Simulation summary

| formula | symmetry | case | method | remark | net magnetic moment μ [μ_B/atom] |
|---|---|---|---|---|---|
| rhombohedral intermetallic Ti2Co3Ag2 | R3m, #160 | - | N12 | - | 0.43 |
| NaBaVF6 | P312 | +1% biaxial strain in the (0001) plane | LDA | - | 0.22 |
| tetragonal calcium nickel nitride (Ca2NiN2) | I4/mmm, #139 | [001]–[110] shear strain: +2.4% | PBEsol | doubtful: it relaxed to a cell whose proportions differ from the given one's by over 8% | 0.00 |
| rhombohedral intermetallic EuPtAl2 | R3m, #160 | - | PBEsol+SOC | - | 1.74 |
| PtNi6Cu | P4/mmm | - | r²SCAN+rVV10 | - | 0.59 |
| cubic silver manganese iodide (Ag2MnI6) | Fm-3m, #225 | - | HSE06 | - | 0.34 |
| tetragonal Dy4SiSe3 | I4/mmm, #139 | - | PBEsol | doubtful: the run may have ended in a false, metastable or unconverged electronic or spin state | 2.31 |
| MnFe2Ni | P4/mmm | -0.8% biaxial strain in the (001) plane | OFR2 | doubtful | 0.72 |
| CoAgAl5 | R3m | - | MVS | - | 0.13 |
| cubic intermetallic Fe4Mn8In3Ga | Pm-3m, #221 | - | PBEsol | - | 1.90 |
| monoclinic intermetallic CoPd3Ni | Cm, #8 | lattice parameters set to Pd3RhNi values | PBEsol | - | 0.73 |
| cubic intermetallic MgErNi4 | F-43m, #216 | - | mBEEF | - | 0.60 |